Computed values

| Formula | Symmetry | Case | Functional | Density of states within about 0.4 eV of the Fermi level [states/eV per atom] | Energy relative to the unstrained cell [meV/atom] | Mean in-plane stress, positive in tension [GPa] |
|---|---|---|---|---|---|---|
| Sb₄S₃ | R3̄m, no. 166 | -1.5% (0001) biaxial strain | rev-vdW-DF2 | 0.137 | 3.313 | -1.347 |